α-quartz SiO2(0001) with a geminal silanol density of 9.7 nm⁻², surface O atom (bonded to Si, and to Si of the adsorbate; accepting an H bond from O; 0.1 Å above the adsorbate-free surface's top heavy atom) beside the adsorbed product of the step O-H* + SiMe3(NMe2) → O-SiMe3* + HNMe2, surface coverage 0.70 nm⁻² | HSE06 ΔSCF on r2SCAN+rVV10 geometries (remark: its lab check passed, but had no case like this; the product may have lower forms) | core-level O 1s binding energy (from the vacuum level of the adsorbate-free surface, calibrated to one measured line): 537.62 eV | core-level O 1s binding-energy shift (relative to the substrate's own line): -0.36 eV
clean monoclinic HfO2(-111) surface, surface O atom (bonded to 2 Hf, and to C of the adsorbate; 0.1 Å above the adsorbate-free surface's top heavy atom) beside reacted hexafluorobutadiene (split into C4F5 (on Hf and O) and F (on Hf)), surface coverage 0.76 nm⁻² | r2SCAN ΔSCF on r2SCAN+rVV10 geometries (remark: its lab check passed, but had no case like this; other products may be lower) | core-level O 1s binding energy (from the vacuum level of the adsorbate-free surface, calibrated to one measured line): 537.62 eV | core-level O 1s binding-energy shift (relative to the substrate's own line): 2.13 eV | initial-state part of the O 1s shift (relative to the substrate's own line): 1.06 eV | final-state (screening) part of the O 1s shift (relative to the substrate's own line): 1.07 eV
silicon (100) surface (2×1) whose dimers each carry one hydrogen atom and one OH group, with all the groups on the same side of the row, O atom (in C7H6O; bonded to C, and to Si of the surface) of reacted benzaldehyde (inserted into a surface Si-Si bond), surface coverage 0.85 nm⁻² | HSE06 ΔSCF on r2SCAN+rVV10 geometries (remark: its lab check passed, but had no case like this; other products may be lower) | core-level O 1s binding energy (from the vacuum level of the adsorbate-free surface, calibrated to one measured line): 536.12 eV
a-Al2O3 functionalized with OH at 7.2 groups/nm², surface O atom (bonded to 3 Al; accepting an H bond from O; 2.9 Å below the adsorbate-free surface's top heavy atom) beside intact adsorbed BCl3, surface coverage 0.90 nm⁻² | HSE06 ΔSCF on r2SCAN+rVV10 geometries (remark: its lab check passed, but had no case like this; one small patch, and a learned potential made the glass; the surface is metastable, as it has a lower form; a bond of the surface opens) | core-level O 1s binding energy (from the vacuum level of the adsorbate-free surface, calibrated to one measured line): 535.86 eV | core-level O 1s binding-energy shift (relative to the substrate's own line): -0.13 eV
clean Ir(111), O atom (in CHO; bonded to C, and to Ir of the surface) of reacted HCHO (split into CHO (on Ir) and H (on Ir)), surface coverage 0.98 nm⁻² | r2SCAN ΔSCF on r2SCAN+rVV10 geometries (remark: other products may be lower) | core-level O 1s binding energy (from the Fermi level, calibrated to one measured line): 530.98 eV
bare (110) face of RuAl, O atom (in CO; bonded to C; one of 2 alike) of reacted dicobalt hexacarbonyl tert-butylacetylene (split into C10H9Co2O4 (on Al and Ru), 2 × CO (on Ru) and H (on Ru)), surface coverage 1.00 nm⁻² | RPBE ΔSCF on r2SCAN+rVV10 geometries (remark: its lab check passed, but had no case like this; other products may be lower) | core-level O 1s binding energy (from the Fermi level, calibrated to one measured line): 531.58 eV
single-layer MoS2 with an amorphous SiO2 overlayer, mean line of the regular O atoms inside the amorphous SiO2 in a stack | HSE06 ΔSCF on HSE06+D3(BJ) geometries (remark: one small model of the interface) | core-level O 1s binding energy (from the valence band maximum of monolayer MoS2, calibrated to one measured line): 531.35 eV
Mo(110) with one threefold-site O atom per two top-layer Mo atoms (2×1 periodicity), surface O atom (bonded to 3 Mo, and to Al of the adsorbate; 0.2 Å above the adsorbate-free surface's top heavy atom; one of 2 alike) beside reacted AlEt3 (split into C4H10Al (on O) and C2H5 (on Mo)), surface coverage 0.89 nm⁻² | PBEsol ΔSCF on r2SCAN+rVV10 geometries (remark: its lab check passed, but had no case like this; other products may be lower) | core-level O 1s binding energy (from the Fermi level, calibrated to one measured line): 531.02 eV
Ru(0001) slab with an ordered (2×2) overlayer of O adatoms in threefold hcp positions (¼ monolayer), O atom (in C9H9O3Ru; bonded to C, and to Ru of the surface; one of 2 alike) of the adsorbed product of the step Ru(dmbd)(CO)3 → C9H9O3Ru* + H* (Ru(dmbd)(CO)3 dissociates at a C-H bond of one of the diene's methyls; dmbd = 2,3-dimethylbutadiene), surface coverage 0.99 nm⁻² | RPBE ΔSCF on r2SCAN+rVV10 geometries (remark: its lab check passed, but had no case like this; the product may have lower forms) | core-level O 1s binding energy (from the Fermi level, calibrated to one measured line): 530.99 eV
bare non-crystalline InGaZnO4, surface O atom (bonded to Ga, and to Ta of the adsorbate; 0.4 Å above the adsorbate-free surface's top heavy atom) beside intact adsorbed Ta(NMe2)5, surface coverage 0.86 nm⁻² | HSE06 ΔSCF on r2SCAN+rVV10 geometries (remark: its lab check passed, but had no case like this; one small patch, and a learned potential made the glass; partly dissociated, with a bond stretched by over 18%; at best metastable, as a reacted form is lower; a bond of the surface opens) | core-level O 1s binding energy (from the vacuum level of the adsorbate-free surface, calibrated to one measured line): 535.87 eV | core-level O 1s binding-energy shift (relative to the substrate's own line): -0.17 eV
β-Si3N4(0001) with 6.0 F and 6.0 NH per nm², O atom (in C4H10AlO; bonded to C and Al) of reacted AlMe2(OiPr) (split into C4H10AlFO (with F from the slab, on F) and CH3 (on Si)), surface coverage 0.67 nm⁻² | r2SCAN ΔSCF on r2SCAN+rVV10 geometries (remark: its lab check passed, but had no case like this; other products may be lower) | core-level O 1s binding energy (from the vacuum level of the adsorbate-free surface, calibrated to one measured line): 536.05 eV
monoclinic ZrO2(-111) hydroxylated to 4.5 bridged OH groups/nm², surface O atom (bonded to 3 Zr, and to Zr of the adsorbate; 0.9 Å below the adsorbate-free surface's top heavy atom) beside the adsorbed product of the step O-Zr(C5H5)(NMe2)2* + H2O → O-Zr(C5H5)(NMe2)(OH)* + HNMe2 (earlier: ZrCp(NMe2)3 binds at O-H and loses NMe2 as HNMe2), surface coverage 0.75 nm⁻² | r2SCAN ΔSCF on r2SCAN+rVV10 geometries (remark: its lab check passed, but had no case like this; the product may have lower forms) | core-level O 1s binding energy (from the vacuum level of the adsorbate-free surface, calibrated to one measured line): 534.60 eV | core-level O 1s binding-energy shift (relative to the substrate's own line): -0.07 eV | initial-state part of the O 1s shift (relative to the substrate's own line): -0.03 eV | final-state (screening) part of the O 1s shift (relative to the substrate's own line): -0.04 eV
(010)-oriented monoclinic HfO2 between two (001)-oriented TiN electrodes, O atom (bonded to 2 Hf at 1.99 to 2.01 Å and 1 Ti at 2.36 Å; 2.0 Å from the defect's centre; 2.3 Å into the monoclinic HfO2(010) from the electrode's outer plane) at an O vacancy (4.2 Å into the monoclinic HfO2(010) from the electrode's outer plane) in a stack | PBEsol ΔSCF on r2SCAN geometries (remark: atoms' shifts narrowly missed their lab check; one small model of the interface; the stack has a lower, rebuilt form; atoms move off their sites; the oxide's binding energies are probably too high) | core-level O 1s binding energy (from the Fermi level, calibrated to one measured line): 531.03 eV
monoclinic HfO2(010) between W(110) electrodes, O atom (bonded to 2 W at 2.08 to 2.29 Å and 2 Hf at 2.08 to 2.32 Å; 1.7 Å into the monoclinic HfO2(010) from the electrode's outer plane) in a stack | r2SCAN ΔSCF (remark: atoms' shifts narrowly missed their lab check; one small model of the interface; the oxide's binding energies are probably too high) | core-level O 1s binding energy (from the Fermi level, calibrated to one measured line): 530.60 eV
hydroxylated anatase TiO2(001) slab with 4.7 terminally bound OH per nm² of surface, O atom (in C9H21O6Ti; bonded to C and Ti; accepting an H bond from O; one of 3 alike) of the adsorbed product of the step O-Ti(OiPr)3* + O3 → O-Ti(OiPr)2(OCMe2-OOOH)* (earlier: Ti(OiPr)4 binds at O-H and loses OiPr as iPrOH), surface coverage 0.78 nm⁻² | r2SCAN ΔSCF on r2SCAN+rVV10 geometries (remark: its lab check passed, but had no case like this; the real surface's full reconstruction is left out; the product may have lower forms) | core-level O 1s binding energy (from the vacuum level of the adsorbate-free surface, calibrated to one measured line): 536.24 eV | core-level O 1s binding-energy shift (relative to the substrate's own line): 0.59 eV | initial-state part of the O 1s shift (relative to the substrate's own line): -0.38 eV | final-state (screening) part of the O 1s shift (relative to the substrate's own line): 0.97 eV
hydroxylated wz-ZnO(0001) (5.6 μ-OH nm⁻²), O atom (in C2H5O3Zn; bonded to 2 O) of the adsorbed product of the step O-ZnEt* + O3 → O-Zn(CH2CH2-OOOH)* (earlier: ZnEt2 binds at O-H and loses Et as C2H6), surface coverage 0.92 nm⁻² | HSE06 ΔSCF on r2SCAN+rVV10 geometries (remark: its lab check passed, but had no case like this; the slab has an unscreened polarization field; the slab's own field lowers the top's lines by roughly 0.2 eV against the substrate's; the product may have lower forms; less sure, as electrons probably drifted into a level that the hole pulls down) | core-level O 1s binding energy (from the vacuum level of the adsorbate-free surface, calibrated to one measured line): 538.26 eV | core-level O 1s binding-energy shift (relative to the substrate's own line): 5.15 eV
o-HfO2(100)/a-Al2O3 heterostructure, mean line of the regular O atoms inside the orthorhombic HfO2 in a stack | PBEsol ΔSCF on HSE06 geometries (remark: one small model of the interface) | core-level O 1s binding energy (from the valence band maximum of orthorhombic HfO2, calibrated to one measured line): 528.50 eV